Relaxed structures from a DFT study of the reaction SiH4* + Cl* → SiH3* + HCl* on Si-terminated tetragonal WSi2(112) precovered with 8.0 Cl per nm²

They can include metastable forms and reference structures, such as a clean host or a free molecule. Learned potentials proposed many of the starting structures, and made any amorphous part.

A slab (Cl10Si60W24), relaxed in rev-vdW-DF2 with the first 48 atoms held:
94
Lattice="12.8777 0 0 -3.2607 9.6582 0 0 0 27.5" pbc="T T F"
Si 3.079 3.092 6
Si 9.518 3.092 6
Si -0.154 6.311 6
Si 6.285 6.311 6
Si 3.051 9.531 6
Si 9.49 9.531 6
Si 5.51 2.3 6.67
Si 11.949 2.3 6.67
Si 2.276 5.519 6.67
Si 8.715 5.519 6.67
Si -0.957 8.739 6.67
Si 5.482 8.739 6.67
W 1.479 1.485 7.322
W 7.918 1.485 7.322
W 4.685 4.705 7.322
W 11.124 4.705 7.322
W 1.451 7.924 7.322
W 7.89 7.924 7.322
Si 3.887 0.671 7.973
Si 10.326 0.671 7.973
Si 0.654 3.89 7.973
Si 7.093 3.89 7.973
Si 3.86 7.109 7.973
Si 10.299 7.109 7.973
Si 3.085 3.098 8.643
Si 9.524 3.098 8.643
Si -0.148 6.317 8.643
Si 6.29 6.317 8.643
Si 3.057 9.537 8.643
Si 9.496 9.537 8.643
W 5.493 2.283 9.294
W 11.932 2.283 9.294
W 2.26 5.503 9.294
W 8.699 5.503 9.294
W -0.973 8.722 9.294
W 5.465 8.722 9.294
Si 1.462 1.468 9.946
Si 7.901 1.468 9.946
Si 4.668 4.688 9.946
Si 11.107 4.688 9.946
Si 1.435 7.907 9.946
Si 7.874 7.907 9.946
Si 3.893 0.676 10.616
Si 10.332 0.676 10.616
Si 0.66 3.896 10.616
Si 7.099 3.896 10.616
Si 3.866 7.115 10.616
Si 10.304 7.115 10.616
W 6.277 6.309 11.244
W 3.035 9.513 11.225
W 3.07 3.102 11.253
W 9.519 3.079 11.268
W -0.159 6.314 11.267
W 9.505 9.525 11.331
Si 5.534 2.3 11.859
Si 2.261 5.52 11.885
Si 8.731 5.508 11.881
Si -1.004 8.754 11.911
Si 5.434 8.736 12.012
Si 11.935 2.266 12.069
Si 11.124 4.667 12.649
Si 7.85 7.903 12.639
Si 1.497 1.501 12.667
Si 4.645 4.669 12.748
Si 1.463 7.949 12.683
Si 7.91 1.458 12.811
W 3.941 0.731 13.123
W 7.076 3.926 13.138
W 10.37 0.647 13.247
W 0.726 3.961 13.16
W 3.836 7.12 13.215
W 10.308 7.103 13.255
Si 3.068 3.054 13.835
Si 9.392 3.27 13.82
Si 6.175 6.318 13.805
Si 3.062 9.561 13.815
Si -0.091 6.275 13.895
Si 9.27 9.213 14.164
Si 5.541 2.375 14.36
Si 2.413 5.487 14.517
Si 8.361 5.847 14.496
Si -0.41 8.604 14.471
Si 11.02 2.204 15.095
Cl 0.015 3.203 15.449
Cl 6.221 9.273 15.445
Cl -1.636 6.073 15.524
Si 4.482 7.852 15.5
Cl 9.588 9.628 16.233
Cl -0.122 8.787 16.528
Cl 2.147 5.354 16.59
Cl 8.39 5.635 16.565
Cl 3.279 9.009 16.794
Cl 5.286 6.528 16.904
Cl 10.303 2.31 17.034
